Simulation summary

r²SCAN+rVV10 shifted to the HSE06 gap gives Ba3SiBr2 (C2/m) a refractive index n (λ → ∞) of 3.05, an ε_∞ of 9.32, an index of refraction at 589 nm of 2.41, a long-wavelength Δn of 0.217, a birefringence value (Δn) at λ = 589 nm of 0.729 and a threshold energy for direct absorption of 1 per micrometer of 0.66 eV.
r²SCAN+rVV10 shifted to the HSE06 gap gives monoclinic SrMgSn2Cl8 (P2/m, no. 10) a refractive index n (λ → ∞) of 1.93, an ε_∞ of 3.73, an index of refraction at 589 nm of 2.00, a long-wavelength Δn of 0.038, a birefringence value (Δn) at λ = 589 nm of 0.042 and a V_d of 19.
r²SCAN+U+rVV10 shifted to the HSE06 gap gives LiCaMnCl5 (C2/c) a refractive index n (λ → ∞) of 1.61, an ε_∞ of 2.58, an index of refraction at 589 nm of 1.63, a long-wavelength Δn of 0.028, a birefringence value (Δn) at λ = 589 nm of 0.030 and a V_d of 43.
r²SCAN+rVV10 shifted to the HSE06 gap predicts that triclinic C16H16Cl2N4 (P-1, no. 2) has a refractive index n (λ → ∞) of 1.78, an ε_∞ of 3.16, an index of refraction at 589 nm of 1.83, a long-wavelength Δn of 0.299, a birefringence value (Δn) at λ = 589 nm of 0.360 and a V_d of 17.
r²SCAN+rVV10 shifted to the HSE06 gap predicts that Fr2LiYI6 (Fm-3m) has a refractive index n (λ → ∞) of 1.97, an ε_∞ of 3.87, an index of refraction at 589 nm of 2.03, a V_d of 19, a threshold energy for direct absorption of 1 per micrometer of 4.17 eV and a calculated absorption onset relative to the band gap of 0.17 eV.
r²SCAN shifted to the HSE06 gap gives trigonal Ba2H3I (P-3m1, no. 164) a refractive index n (λ → ∞) of 2.02, an ε_∞ of 4.09, an index of refraction at 589 nm of 2.10, a long-wavelength Δn of 0.026, a birefringence value (Δn) at λ = 589 nm of 0.043 and a V_d of 17.
r²SCAN+rVV10 shifted to the HSE06 gap gives Tl2PdI2Br4 (C2/m) a refractive index n (λ → ∞) of 3.17, an ε_∞ of 10.1, an index of refraction at 589 nm of 2.21, a long-wavelength Δn of 0.346, a birefringence value (Δn) at λ = 589 nm of 0.163 and a threshold energy for direct absorption of 1 per micrometer of 1.26 eV.
r²SCAN+U shifted to the HSE06 gap predicts that NaLiNi(PO4)F (P21/c) has a refractive index n (λ → ∞) of 1.61, an ε_∞ of 2.58, an index of refraction at 589 nm of 1.62, a long-wavelength Δn of 0.007, a birefringence value (Δn) at λ = 589 nm of 0.008 and a V_d of 68.
r²SCAN shifted to the HSE06 gap predicts that orthorhombic AgGaO2 (silver gallium oxide) (Pna2_1, no. 33) has a refractive index n (λ → ∞) of 2.03, an ε_∞ of 4.13, an index of refraction at 589 nm of 2.26, a long-wavelength Δn of 0.018, a birefringence value (Δn) at λ = 589 nm of 0.145 and a threshold energy for direct absorption of 1 per micrometer of 1.96 eV.
r²SCAN shifted to the HSE06 gap gives triclinic RaH2SiP4O14 (P-1, no. 2) a refractive index n (λ → ∞) of 1.60, an ε_∞ of 2.57, an index of refraction at 589 nm of 1.61, a long-wavelength Δn of 0.038, a birefringence value (Δn) at λ = 589 nm of 0.039 and a V_d of 89.
r²SCAN shifted to the HSE06 gap gives monoclinic Sr5Si2N6 (C2/m, no. 12) a refractive index n (λ → ∞) of 2.16, an ε_∞ of 4.65, an index of refraction at 589 nm of 2.25, a long-wavelength Δn of 0.049, a birefringence value (Δn) at λ = 589 nm of 0.082 and a V_d of 16.
r²SCAN+rVV10 shifted to the HSE06 gap predicts that triclinic C20H36Cl2CuN12O8 (P-1, no. 2) has a refractive index n (λ → ∞) of 1.66, an ε_∞ of 2.77, an index of refraction at 589 nm of 1.69, a long-wavelength Δn of 0.217, a birefringence value (Δn) at λ = 589 nm of 0.239 and a V_d of 38.